Calculated properties

[HSE06] Fr2NaGaClF5 (space group I4mm) (remark: doubtful: it includes the strain energy of another functional's geometry): excess enthalpy over a mechanical mixture of Fm3̄m Fr₂NaGaF₆ and Fm3̄m Fr₂NaGaCl₆ = 39.94 meV atom⁻¹